First-principles data

With PBEsol, we obtain for a neutral Pd vacancy (next to 1 Al, 2 In and 9 Pd) in Pd8InAl2 [P-1] (33-atom cell) an electronic density of states near the Fermi level (within about 0.4 eV) of 0.427 states/eV per atom. Calculations on a neutral H interstitial in MgIn4Ga4 [I4/mmm] (27-atom cell) with r2SCAN yield an electronic density of states near the Fermi level (within about 0.4 eV) of 0.375 states/eV per atom.